{"compound": "CdBeTe2", "space_group": "P-4m2", "method": "r2SCAN+rVV10 shifted to the HSE06 gap", "computed onset above band gap [eV]": 0.20, "onset of direct absorption at 10 per μm [eV]": 3.29, "direct absorption at 589 nm [per μm]": 0.00, "efficiency of an ideal solar cell 0.5 μm thick by direct absorption [%]": 10.1}
{"compound": "Nb2SiSe4", "space_group": "P21/c", "method": "r2SCAN+rVV10 shifted to the HSE06 gap", "computed onset above band gap [eV]": 0.12, "onset of direct absorption at 10 per μm [eV]": 1.42, "direct absorption at 589 nm [per μm]": 14, "efficiency of an ideal solar cell 0.5 μm thick by direct absorption [%]": 12.4}
{"compound": "orthorhombic RbLiNpTe3", "space_group": "Cmcm", "method": "r2SCAN+rVV10 shifted to the HSE06 gap", "computed onset above band gap [eV]": 0.08, "onset of direct absorption at 10 per μm [eV]": 1.72, "direct absorption at 589 nm [per μm]": 17, "efficiency of an ideal solar cell 0.5 μm thick by direct absorption [%]": 29.7}
{"compound": "tetragonal ZnHfN2", "space_group": "I4_1/amd", "method": "r2SCAN shifted to the HSE06 gap", "computed onset above band gap [eV]": 0.84, "onset of direct absorption at 10 per μm [eV]": 3.88, "direct absorption at 589 nm [per μm]": 0.00, "efficiency of an ideal solar cell 0.5 μm thick by direct absorption [%]": 3.4}
{"compound": "CsY2InSe4", "space_group": "P-6m2", "method": "r2SCAN+rVV10 shifted to the HSE06 gap", "computed onset above band gap [eV]": 0.81, "onset of direct absorption at 10 per μm [eV]": 3.13, "direct absorption at 589 nm [per μm]": 0.00, "efficiency of an ideal solar cell 0.5 μm thick by direct absorption [%]": 6.3}
{"compound": "monoclinic Pa2MgSb2N2", "space_group": "C2/m", "method": "r2SCAN shifted to the HSE06 gap", "computed onset above band gap [eV]": 0.29, "onset of direct absorption at 10 per μm [eV]": 1.05, "direct absorption at 589 nm [per μm]": 49, "efficiency of an ideal solar cell 0.5 μm thick by direct absorption [%]": 9.6}
{"compound": "rhombohedral Ba3AgUS6", "space_group": "R-3c", "method": "r2SCAN+rVV10 shifted to the HSE06 gap", "computed onset above band gap [eV]": 0.26, "onset of direct absorption at 10 per μm [eV]": 2.97, "direct absorption at 589 nm [per μm]": 0.00, "efficiency of an ideal solar cell 0.5 μm thick by direct absorption [%]": 9.3}
{"compound": "triclinic C16H8Cl2N2O2S2", "space_group": "P-1", "method": "r2SCAN+rVV10 shifted to the HSE06 gap", "computed onset above band gap [eV]": 0.00, "onset of direct absorption at 10 per μm [eV]": 1.86, "efficiency of an ideal solar cell 0.5 μm thick by direct absorption [%]": 26.7}
{"compound": "orthorhombic BaYAuTe2S", "space_group": "Cmcm", "method": "r2SCAN+rVV10 shifted to the HSE06 gap", "computed onset above band gap [eV]": 0.73, "onset of direct absorption at 10 per μm [eV]": 2.67, "direct absorption at 589 nm [per μm]": 1.7, "efficiency of an ideal solar cell 0.5 μm thick by direct absorption [%]": 13.9}
{"compound": "Na2Y2UTe6", "space_group": "C2/m", "method": "r2SCAN+rVV10 shifted to the HSE06 gap", "computed onset above band gap [eV]": 0.12, "onset of direct absorption at 10 per μm [eV]": 2.43, "direct absorption at 589 nm [per μm]": 0.17, "efficiency of an ideal solar cell 0.5 μm thick by direct absorption [%]": 18.4}
{"compound": "monoclinic RbCaMnCl6", "space_group": "C2", "method": "r2SCAN+U+rVV10 shifted to the HSE06 gap", "computed onset above band gap [eV]": 0.05, "onset of direct absorption at 10 per μm [eV]": 2.67, "direct absorption at 589 nm [per μm]": 1.0, "efficiency of an ideal solar cell 0.5 μm thick by direct absorption [%]": 11.3}
{"compound": "monoclinic VPS4", "space_group": "C2/m", "method": "r2SCAN+rVV10 shifted to the HSE06 gap", "computed onset above band gap [eV]": 0.06, "onset of direct absorption at 10 per μm [eV]": 1.99, "direct absorption at 589 nm [per μm]": 11, "efficiency of an ideal solar cell 0.5 μm thick by direct absorption [%]": 21.2}
{"compound": "Lu3PO3", "space_group": "C2/m", "method": "r2SCAN shifted to the HSE06 gap", "computed onset above band gap [eV]": 0.42, "onset of direct absorption at 10 per μm [eV]": 2.68, "direct absorption at 589 nm [per μm]": 0.00, "efficiency of an ideal solar cell 0.5 μm thick by direct absorption [%]": 11.9}
{"compound": "monoclinic Na2BaCeSe4", "space_group": "P2/m", "method": "r2SCAN+rVV10 shifted to the HSE06 gap", "computed onset above band gap [eV]": 0.25, "onset of direct absorption at 10 per μm [eV]": 2.16, "direct absorption at 589 nm [per μm]": 6.7, "efficiency of an ideal solar cell 0.5 μm thick by direct absorption [%]": 23.1}
{"compound": "monoclinic Na3Sr2NpS6", "space_group": "C2/m", "method": "r2SCAN+rVV10 shifted to the HSE06 gap", "computed onset above band gap [eV]": 0.17, "onset of direct absorption at 10 per μm [eV]": 2.71, "direct absorption at 589 nm [per μm]": 0.47, "efficiency of an ideal solar cell 0.5 μm thick by direct absorption [%]": 17.6}
{"compound": "TlNiPdF5", "space_group": "Imma", "method": "r2SCAN+U shifted to the HSE06 gap", "computed onset above band gap [eV]": 0.29, "onset of direct absorption at 10 per μm [eV]": 5.19, "direct absorption at 589 nm [per μm]": 0.00, "efficiency of an ideal solar cell 0.5 μm thick by direct absorption [%]": 5.4}
{"compound": "monoclinic FrOsCl6", "space_group": "C2/c", "method": "r2SCAN+rVV10 shifted to the HSE06 gap", "computed onset above band gap [eV]": 0.09, "onset of direct absorption at 10 per μm [eV]": 2.50, "direct absorption at 589 nm [per μm]": 0.00, "efficiency of an ideal solar cell 0.5 μm thick by direct absorption [%]": 15.2}
{"compound": "Li8NpSe6", "space_group": "R-3", "method": "r2SCAN shifted to the HSE06 gap", "computed onset above band gap [eV]": 0.16, "onset of direct absorption at 10 per μm [eV]": 3.02, "direct absorption at 589 nm [per μm]": 0.00, "efficiency of an ideal solar cell 0.5 μm thick by direct absorption [%]": 8.1}
{"compound": "WMoSeS3", "space_group": "P3m1", "method": "r2SCAN+rVV10 shifted to the HSE06 gap", "computed onset above band gap [eV]": 0.87, "onset of direct absorption at 10 per μm [eV]": 2.19, "efficiency of an ideal solar cell 0.5 μm thick by direct absorption [%]": 12.1}
{"compound": "CuScSnSe3", "space_group": "Pnma", "method": "r2SCAN shifted to the HSE06 gap", "computed onset above band gap [eV]": 0.13, "onset of direct absorption at 10 per μm [eV]": 2.54, "direct absorption at 589 nm [per μm]": 0.00, "efficiency of an ideal solar cell 0.5 μm thick by direct absorption [%]": 17.8}
{"compound": "orthorhombic lanthanum(III) telluride (La2Te3)", "space_group": "Pnma", "method": "r2SCAN+rVV10 shifted to the HSE06 gap", "computed onset above band gap [eV]": 0.71, "onset of direct absorption at 10 per μm [eV]": 1.78, "direct absorption at 589 nm [per μm]": 11, "efficiency of an ideal solar cell 0.5 μm thick by direct absorption [%]": 10.3}
{"compound": "rhombohedral Zn3MnCr8Se16", "space_group": "R3m", "method": "r2SCAN shifted to the HSE06 gap", "computed onset above band gap [eV]": 0.58, "onset of direct absorption at 10 per μm [eV]": 2.14, "direct absorption at 589 nm [per μm]": 9.1, "efficiency of an ideal solar cell 0.5 μm thick by direct absorption [%]": 17.4}
{"compound": "Co6O5F7", "space_group": "P1", "method": "r2SCAN+U shifted to the HSE06 gap", "computed onset above band gap [eV]": 0.22, "onset of direct absorption at 10 per μm [eV]": 1.99, "direct absorption at 589 nm [per μm]": 23, "efficiency of an ideal solar cell 0.5 μm thick by direct absorption [%]": 20.8}
{"compound": "tetragonal BaY2MnS5", "space_group": "I4/mcm", "method": "r2SCAN shifted to the HSE06 gap", "computed onset above band gap [eV]": 0.41, "onset of direct absorption at 10 per μm [eV]": 3.21, "direct absorption at 589 nm [per μm]": 0.00, "efficiency of an ideal solar cell 0.5 μm thick by direct absorption [%]": 11.0}